Formula; Space group; Case; Theory; Remark; Calculated band gap [eV]; expt.
HfNi5; Cmmm; -1.5% biaxial strain in the (100) plane; rev-vdW-DF2; -; 0.00; -
tetragonal LaYCu2O2Te2; P4mm, no. 99; -; B1WC; -; 2.13; -
monoclinic MgCdHgSe3; Cm, no. 8; -; GLLB-SC; -; 1.57; -
CTe2; Pa-3; -; rVV10; -; 1.05; -
4H-SiC; -; +0.8% uniaxial strain along [11-20]; HSE; -; 3.15; unstrained SiC (4H, P63mc): band gap 3.26 eV (below 5 K)
orthorhombic Cu3Si; Pmmm, no. 47; -; r²SCAN-L; -; 0.00; -
monoclinic CaYLiS3; C2/m, no. 12; -; GGA-PBEsol; -; 1.33; -
monoclinic Na2BiSbSe4; P2/m, no. 10; -; HSE; -; 1.27; -
orthorhombic Na2MgCl4; Cmmm, no. 65; -; WC; -; 5.39; -
rhombohedral CsAg2RhF6; R-3, no. 148; -; r²SCAN; -; 2.27; -
Ge5Si; I-4m2; -0.8% biaxial strain in the (001) plane; HSE; -; 1.00; -
tetragonal Ba2MnO2Cl2; I4/mmm, no. 139; -; PBEsol+SOC; not the ground state; 0.00; -